Calculated properties

With r²SCAN, we obtain for Gd2V2O2Se3 (R-3m) a magnetic moment of 0.00 μB/atom.
With GGA-PBEsol, we obtain for a (001) slab of monoclinic Pd-Pt-Au compound PdPt4Au (C2/m) a work function of 5.06 eV.
Calculations on tetragonal LiWSbO6 (P-421m) with r²SCAN yield a shear modulus of 72 GPa and a Young's modulus of 181 GPa.
Calculations on orthorhombic Ga5AlSb5As (Pmm2) with HSE yield a computed least direct gap of 0.95 eV and a computed band gap with spin-orbit coupling of 0.68 eV.
Calculations on a (201) slab of orthorhombic Cs-Mg-Bi compound CsMgBi (Pnma) with r2SCAN+rVV10 yield a surface energy of 0.40 J/m2.
Calculations on Ba2IrTaO6 (Fm-3m) with r²SCAN yield a density of 9.24 g/cm³, an energy above competing phases of 16 meV/atom and a cohesive energy of 6.29 eV/atom.
Calculations on a (101) slab of monoclinic Ho16Ga31Sb (holmium gallium antimonide) (Cm) with r²SCAN (remark: on the Ga3Sb side of (101), next to Ho) yield a barrier to splitting gaseous H2 in r2SCAN of 0.07 eV, a barrier to splitting adsorbed H2 in r2SCAN of 0.31 eV and a transition-state energy for splitting H2 in r2SCAN of 0.07 eV.
With HSE06 with spin-orbit coupling, we obtain for tetragonal ordered AlSb0.5As0.5 (I-42d) an excess of the least direct gap over the band gap by HSE06 with spin-orbit coupling of 0.00 eV and a narrowing of HSE06's band gap by spin-orbit coupling of 0.15 eV.
With r2SCAN+U, we obtain for perovskite GdTiO3 a largest atomic moment of 6.83 μB, a magnetisation of 1.18 T and a lead of parallel spins over the best other order of -25 meV per magnetic atom. In experiments on it, the saturation moment per atom is 1.16 μB (at high field, magnetization).
Calculations on rhombohedral PbS (lead sulfide) (R-3m) with rev-vdW-DF2 yield a formation energy of -0.56 eV/atom. Experimentally, PbS (Fm-3m) has a formation enthalpy of -0.518 eV/atom (298 K).
With r²SCAN, we obtain for a (110) slab of cubic Ge5S6 (F-43m) an ionization potential of 5.90 eV.
With r2SCAN+rVV10, we obtain for monoclinic HfSi3S8 (P21) a density of 3.10 g/cm³, an energy above competing phases of 22 meV/atom and a cohesive energy of 4.81 eV/atom.
Calculations on rhombohedral Be4GeSi2BC3N (R3m) with HSE06 with spin-orbit coupling yield an excess of the least direct gap over the band gap by HSE06 with spin-orbit coupling of 2.53 eV and a narrowing of HSE06's band gap by spin-orbit coupling of 0.02 eV.
With the study of a defect (r2SCAN, against HSE06's band edges, with one trapped carrier's self-interaction removed), we obtain for nitrogen replacing oxygen (N_{O}) in tetragonal HfSn2O4 (hafnium tin oxide) (P42/mbc) a defect's formation energy in mid-gap, under the growth that favours it of 1.62 eV.
Calculations on Li4Sc3Zr7Ir8Cu3Sn6Sb4 (P2) with DD-r2SCANH with spin-orbit coupling yield a computed band gap of 0.81 eV.
Calculations on orthorhombic K2PdS (potassium palladium sulfide) (Cmcm) with HSE yield a computed least direct gap of 1.22 eV.
With r²SCAN, we obtain for triclinic ordered Mg2.75Zn0.25PN (P1) a density of 2.98 g/cm³, an energy above competing phases of 36 meV/atom and a cohesive energy of 3.47 eV/atom.
With r²SCAN, we obtain for rhombohedral Ti5Nb4Pt6B18 (titanium niobium platinum boride) (R-3m) a magnetic moment of 0.00 μB/atom.
With r²SCAN, we obtain for tetragonal TiTa2Nb2Ni14Te (P-4m2) a density of 9.72 g/cm³, an energy above competing phases of 47 meV/atom, a cohesive energy of 5.36 eV/atom and a states at Fermi level of 0.43 per eV per atom.
With r²SCAN, we obtain for orthorhombic CaZn2WN4 (calcium zinc tungsten nitride) (Pbca) a density of 6.29 g/cm³, an energy above competing phases of 36 meV/atom and a cohesive energy of 4.69 eV/atom.
With r²SCAN, we obtain for orthorhombic CsOH (Cmc21) a volume of 18.6 Å³/atom.
Calculations on rhombohedral Na3LiGa3Ge3O12(OH) (R3c) with r²SCAN yield a magnetic moment of 0.00 μB/atom.
Calculations on Zn2TiSnN4 (Pmn21) with r2SCAN+rVV10 yield a computed least direct gap of 2.31 eV.
With derived from HSE06, and from the study of doping limits (r2SCAN+rVV10, against HSE06's band edges), we obtain for tetragonal LiCu4Mg9BeAl5Te20 (I-4) a span between the two doping limits of 0.52 eV.
Calculations on trigonal RbBaBiF6 (rubidium barium bismuth fluoride) (P3) with r2SCAN+U yield a bulk modulus of 50 GPa.
Calculations on trigonal ordered MgTe0.2Se0.6S0.2 (P3m1) with r²SCAN yield an electronic permittivity by r2SCAN of 6.00.
Calculations on lithium replacing magnesium (Li_{Mg}) in orthorhombic CsLaMgTe3 (cesium lanthanum magnesium telluride) (Cmcm) with the study of a defect (r2SCAN, against HSE06's band edges, with one trapped carrier's self-interaction removed) yield a defect's formation energy in mid-gap, under the growth that favours it of 0.08 eV.
With r2SCAN+rVV10, we obtain for rhombohedral Bi2TeS2 (R3m) a formation energy of -0.38 eV/atom.
Calculations on monoclinic Pb3SiO5 (P21) with G0W0 with spin-orbit coupling yield a computed band gap of 3.58 eV.
Calculations on a (20-21) slab of hexagonal YAl3C3 (yttrium aluminum carbide) (P63/mmc) with r2SCAN+rVV10 (remark: may be polar) yield a surface energy of 2.14 J/m2.
Calculations on a (100) slab of orthorhombic K-Ag-Bi compound K2AgBi (Cmcm) with r2SCAN+rVV10 yield an ionization potential of 2.24 eV.
With r²SCAN, we obtain for rhombohedral (NH4)3CsSn4F12 (R3) a density of 3.28 g/cm³ and a cohesive energy of 3.70 eV/atom.